Compound & Space group & Case & Theory & Remark & Result \\
\hline
diamond cubic elemental silicon & Fd$\bar{3}$m & nearest-neighbor In$_\text{Si}$–O$_\text{i}$ pair, charge +1, Cs symmetry, atom: the defect's O, with 2 Si as neighbours & DFT (r2SCAN) & the structure may be metastable in r2SCAN & bond angle Si-O-Si 142 degrees \\
gas-phase ClCO fragmenting into CCl and atomic oxygen & - & - & PBE0-D3(BJ)//ωB97X-D3(BJ) & not checked against measurements & bond dissociation energy at 0 K 7.29 eV \\
baddeleyite (zirconium oxide) & - & H$_\text{i}$ & hybrid DFT (HSE06) & a lower state may be missing & highest stable charge 1 e; lowest stable charge -1 e \\
substitutional defect Si_S in an unsupported 2H-WS$_{2}$ sheet one monolayer thick & - & - & hybrid DFT (HSE06) & such values missed their lab check & transition level above valence band (-1/-2) 2.69 eV; transition level below conduction band (-1/-2) -0.33 eV; transition level relative to the vacuum level (-1/-2) -3.43 eV \\
gas-phase electron-impact dissociative ionization Mo(CF$_{3}$)F$_{5}$ + e⁻ → CF$_{3}$⁺ + MoF$_{5}$ + 2e⁻ & - & - & ωB97M-V//ωB97X-D3(BJ) & not checked against measurements & thermochemical threshold energy at 0 K 9.74 eV \\
gas-phase oxygen atom transfer reaction RuOF4 + CO → RuF4 + CO2 & - & - & ωB97X-D3(BJ) & - & Ru-O distance (reacting bond in the first reactant) 1.58 Å; Ru-O Mayer bond order (reacting bond in the first reactant) 1.95; Hirshfeld charge on the Ru in the first reactant 1.00 e \\
a-Si$_{3}$N$_{4}$ with 4.3 NH$_{2}$/nm² and 4.3 NH/nm² & - & reaction [C11H19O2]* + MoCl5 → Cl* + [C11H19O2]MoCl4 at a full inhibitor layer of 2,2,6,6-tetramethyl-3,5-heptanedione (enol) (bound by Hthd + NH2* → C11H19O2* + NH3; 1.7 per nm²), cell footprint 1.16 nm², gas pressure set to 10 Pa & transition-state theory on optB88-vdW//r²SCAN+rVV10 & not checked against measurements; a structure isn't fully relaxed; from a constrained structure, not a true saddle; its edge-sharing tetrahedra may be unusually reactive; its electronic state is in doubt; one patch of a glass that a learned potential made; the final products' energy is unknown; the slab has a lower form; with estimated vibrations & log10 of the net rate per site in s⁻¹, ignoring competing reactions (250 °C) -44.6; log10 of the net rate per site in s⁻¹, ignoring competing reactions (400 °C) -35.2; log10 of the net rate per site in s⁻¹, ignoring competing reactions (550 °C) -29.1 \\
amorphous SiO2 with 4.1 OH per nm² & - & band of the rock of CH2 bonded to C and N (mixed with the rock of CH3 bonded to C; the lower in wavenumber of 2 such; 3 modes per cell) at the reacting site after the step O-H* + Hf(NEtMe)4 → O-Hf(NEtMe)3* + HNEtMe, 1.5 nm² cell & r²SCAN+rVV10 & not checked against measurements; one small patch, and a learned potential made the glass; the product may have lower forms & infrared intensity (per cell, field normal to the surface) 3.4 km/mol \\
pair of neutral Pd and Ag atoms in vacuum & - & lowest-energy state found, with respect to the isolated atoms & scalar-relativistic Hartree-Fock & not checked against measurements & interaction energy (0.8 Å apart) 588.5 eV; interaction energy (0.9 Å apart) 358.9 eV; interaction energy (1 Å apart) 229.4 eV; interaction energy (1.1 Å apart) 148.9 eV; interaction energy (1.2 Å apart) 99.04 eV; interaction energy (1.3 Å apart) 65.54 eV \\
gas-phase DI channel e⁻ + MnO$_{3}$Cl → 2e⁻ + MnO$_{2}$Cl⁺ + O & - & - & ωB97M-V//ωB97X-D3(BJ) & not checked against measurements; unsure, as CCSD(T) disagrees; the double hybrid and the other functionals disagree; spin-contaminated & thermochemical threshold energy at 0 K 13.67 eV \\
clean Mo(110) & - & C atom (in C5H5Co; bonded to H, 2 C and Co; one of 5 alike) of the adsorbed product of the step Co(C5H5)(CO)* → Co(C5H5)* + CO* (earlier: CoCp(CO)2 dissociates at its bond to CO), adsorption density 0.89 nm⁻² & RPBE ΔSCF on r²SCAN+rVV10 geometries & not checked against measurements; the product may have lower forms & core-level C 1s binding-energy shift (relative to C bonded to H, 2 C and Co in gaseous CoCp(CO)2, after adding the adsorbate-free surface's work function) -1.98 eV \\
RuF4 on Al-terminated RuAl(100) & - & - & detailed balance with unit sticking on rev-vdW-DF2 & this method missed its lab check on binding energies & log10 of the desorption rate constant in s⁻¹ (200 °C) -69.5; log10 of the desorption rate constant in s⁻¹ (300 °C) -54.1; log10 of the desorption rate constant in s⁻¹ (400 °C) -43.3 \\